Computed values

crystal & space group & case & functional & remark & segregation energy (on the site nearest the fault plane, negative if bound) [eV] & segregation energy (on the site near the fault that is lowest in r2SCAN, but not in this method, negative if bound) [eV] \\
\hline
Nb & #229 & cobalt on a niobium site at a coherent twin boundary (CTB) on (112), with an in-plane translation away from the ideal structure & PBEsol on r²SCAN geometries & not checked against measurements; this method finds another magnetic state & 0.037 & 0.112 \\